Calculated properties

formula	system	theory	remark	result
a-InGaZnO (In:Ga:Zn = 1:3:6)	O atom (bonded to 2 Ga and 1 Zn at 1.84 to 2.01 Å), quenched sample no. 1, free of defects	r2SCAN with semicore states	such values missed their lab check; a learned potential made the glass	C_Q (e²qQ/h) of ¹⁷O 5.15 MHz
non-crystalline InGaZnO₄	O atom (bonded to 2 In and 2 Ga; 3.71 Å from the defect) at an O vacancy holding two H (charge +2; as one H on metal and a hydroxyl; the missing O was bonded to 3 In and 1 Zn; nearest metals In at 1.8 Å, Zn at 2.0 Å, In at 2.4 Å, In at 2.6 Å and Ga at 3.5 Å)	r²SCAN	such values missed their lab check; a learned potential made the glass; includes a lasting rearrangement of the glass	C_Q (e²qQ/h) of ¹⁷O -1.96 MHz; η (EFG) 0.87
a-InGaZnO (In:Ga:Zn = 1:2:1)	O atom (bonded to 2 Ga and 1 Zn at 1.79 to 1.96 Å), quenched sample no. 4, free of defects	LAK on r2SCAN geometries	such values missed their lab check; a learned potential made the glass	C_Q (e²qQ/h) of ¹⁷O 4.47 MHz
amorphous In-Ga-Zn oxide (In:Ga:Zn = 2:1:2)	O atom (bonded to 2 In, 1 Ga and 1 Zn at 1.87 to 2.51 Å), defect-free, quenched sample 2	r²SCAN	such values missed their lab check; a learned potential made the glass	C_Q (e²qQ/h) of ¹⁷O -1.97 MHz; η (EFG) 0.41
amorphous In-Ga-Zn oxide (In:Ga:Zn = 5:1:6)	O atom (bonded to 4 Zn at 1.98 to 2.12 Å), defect-free, quenched sample 3	LAK on r2SCAN geometries	such values missed their lab check; a learned potential made the glass	C_Q (e²qQ/h) of ¹⁷O 3.58 MHz
amorphous Ga2O3	O atom (bonded to 3 Ga; 3.21 Å from the defect) at interstitial H (charge -1; as a hydroxyl; nearest metals Ga at 2.5 Å, Ga at 2.5 Å, Ga at 2.8 Å, Ga at 3.0 Å and Ga at 3.0 Å)	HSE06 on r2SCAN geometries	such values missed their lab check; a learned potential made the glass; metals trap two of the electrons, and in HSE06 such forms are almost never as stable as charge +1; includes a lasting rearrangement of the glass	C_Q (e²qQ/h) of ¹⁷O 6.65 MHz
a-InGaZnO (In:Ga:Zn = 3:1:2)	O atom (bonded to 2 In and 1 Zn; 2.79 Å from the defect) at an O vacancy holding one H (charge +1; as H on metal; the missing O was bonded to 1 In and 3 Zn; nearest metals Zn at 2.0 Å, In at 2.1 Å, Zn at 2.4 Å, Zn at 2.5 Å and Zn at 3.4 Å)	r²SCAN	such values missed their lab check; a learned potential made the glass	C_Q (e²qQ/h) of ¹⁷O 4.61 MHz; η (EFG) 0.47
a-InGaZnO (In:Ga:Zn = 1:4:1)	O atom (bonded to 2 In and 2 Ga; 3.68 Å from the defect) at an O vacancy holding one H (charge -1; as H on metal; the missing O was bonded to 1 In and 2 Ga; nearest metals Ga at 1.4 Å, In at 1.9 Å, Ga at 2.1 Å, In at 3.4 Å and Ga at 3.5 Å)	LAK on r2SCAN geometries	such values missed their lab check; a learned potential made the glass; metals trap two of the electrons, and in HSE06 such forms are almost never as stable as charge +1	C_Q (e²qQ/h) of ¹⁷O 2.74 MHz